First-principles data

a 3-atom Re cluster on monolayer MoS2 (lowest heaped or upright form) was studied in r2SCAN+rVV10, where its shortest intracluster Re–Re distance equals 2.29 angstrom, its shortest bond length to surface S equals 2.22 angstrom, its net Bader charge of the cluster equals 1.09 e, its m_s of the cluster (Hirshfeld, net) equals 0.6 μB and its binding energy of the cluster to the surface, relative to the free cluster in the same frozen geometry (positive if bound) equals 5.14 eV.